Simulation summary

At the r2SCAN meta-GGA level, Ni13As2 (P-1) shows a DOS(EF) of 1.12 per eV per atom.
According to r2SCAN meta-GGA, Ba3Mg4Si4 (Immm) has a DOS(EF) of 0.067 per eV per atom.